Within PET-OMat-S (machine-learned potential), Y3AsTe2 in P-3m1 (-0.75% biaxial strain in the (0001) plane) is found to have an energy difference ΔE with respect to the unstrained lattice of 0.870 meV atom⁻¹ and an avg. in-plane stress (+ = tension) of -0.642 GPa.